{"compound": "Al₃C₂Si", "space_group": "P6₃/mmc", "method": "DFT (PBEsol)", "electronic DOS in a window of about ±0.4 eV centered on the Fermi energy [states/eV per atom]": 0.308, "Hill shear modulus [GPa]": 57.35, "isotropic Young's modulus in the Voigt–Reuss–Hill (VRH) scheme [GPa]": 149.3, "elastic stiffness coefficient c11 [GPa]": 215.2, "elastic stiffness coefficient c12 [GPa]": 69.93, "elastic stiffness coefficient c13 [GPa]": 82.92}
{"compound": "W₃Ta₃Co₇", "space_group": "R3m", "method": "DFT (PBEsol)", "electronic DOS in a window of about ±0.4 eV centered on the Fermi energy [states/eV per atom]": 1.153}